Q: What does PBEsol give for CaCO3 (space group Pnma) (+1.6% biaxial strain in (001), no Poisson relaxation) (remark: doubtful)?
A: The direction-averaged hole mass mh (harmonic mean) is 2.750 m0.

Q: What does WC give for the cesium palladium fluoride Cs2PdF6 (space group Fm-3m)?
A: The direction-averaged hole mass mh (harmonic mean) is 4.159 m0.

Q: What does SCAN give for the lutetium indium gallium oxide LuInGa2O6 (space group P-3m1)?
A: The direction-averaged hole mass mh (harmonic mean) is 2.078 m0.

Task: estimate the r²SCAN+SOC result for the yttrium indium fluoride YInF6 (space group P4/mmm) ((110)-plane biaxial strain: -1.5%) (remark: doubtful).
Answer: direction-averaged hole mass mh (harmonic mean) 3.430 m0

Task: estimate the r2SCAN result for CsBr (space group Pm-3m) (on the lattice of TlBr).
Answer: direction-averaged hole mass mh (harmonic mean) 0.838 m0, isotropic shear modulus μ (Hill approximation) 21.42 GPa, Hill-averaged Young's modulus 55.64 GPa, C11 63.72 GPa and C12 37.37 GPa
When unstrained CsBr (cubic, Pm-3m) is measured, the shear modulus is 8.8 GPa (293 K, polycrystal average from single-crystal data) and the Young's modulus is 23 GPa (polycrystal, 293 K).

Task: estimate the PBEsol result for the barium tin sulfide BaSnS2 (space group P2_1/c).
Answer: direction-averaged hole mass mh (harmonic mean) 0.401 m0

Task: estimate the optB88-vdW result for the lithium tungsten oxide Li2W2O7 (space group P-1) ((001)-plane biaxial strain: +2%) (remark: doubtful).
Answer: direction-averaged hole mass mh (harmonic mean) 4.592 m0

Task: estimate the vdW-DF-cx result for Li2ZrWO6 (space group R3) (-1% biaxial strain in the (0001) plane).
Answer: direction-averaged hole mass mh (harmonic mean) 2.101 m0

Task: estimate the GFN1-xTB (tight binding) result for ordered WS1.25Se0.75 (space group Pm) ((001)-plane biaxial strain: -1%).
Answer: direction-averaged hole mass mh (harmonic mean) 1.141 m0, energy difference ΔE with respect to the unstrained lattice 2.502 meV per atom and ⟨σ∥⟩ (tension positive) -2.320 GPa

Task: estimate the PBE result for the potassium cobalt oxide KCoO4 (space group I4_1/a) (remark: doubtful).
Answer: direction-averaged hole mass mh (harmonic mean) 5.913 m0 and largest atomic spin magnetic moment 0.890 Bohr magnetons

Q: What does PBEsol give for SnSi5C6 (space group C2) ((100)-plane biaxial strain: +0.8%)?
A: The direction-averaged hole mass mh (harmonic mean) is 0.483 m0, the energy difference ΔE with respect to the unstrained lattice is 2.173 meV per atom and the ⟨σ∥⟩ (tension positive) is 3.939 GPa.

Task: estimate the LDA result for NaCuHfN2 (space group P-4m2).
Answer: direction-averaged hole mass mh (harmonic mean) 1.403 m0

Task: estimate the PBEsol result for Sc5In2N7 (space group C2/m) (remark: doubtful).
Answer: direction-averaged hole mass mh (harmonic mean) 0.633 m0

Q: What does PBEsol give for the magnesium cadmium zinc telluride MgCd2Zn2Te5 (space group Imm2) (+2% biaxial strain in (001), no Poisson relaxation)?
A: The direction-averaged hole mass mh (harmonic mean) is 0.197 m0, the energy difference ΔE with respect to the unstrained lattice is 6.495 meV per atom and the ⟨σ∥⟩ (tension positive) is 1.704 GPa.

Q: What does PBEsol give for ordered Hf0.25Zr0.75O2 (space group P-4m2) ((001)-plane biaxial strain: -1.6%) (remark: doubtful)?
A: The direction-averaged hole mass mh (harmonic mean) is 1.165 m0.

Q: What does PBE give for Na2In2GeS6 (space group Cc) (+0.75% strain applied along the [100] axis) (remark: doubtful)?
A: The direction-averaged hole mass mh (harmonic mean) is 1.394 m0.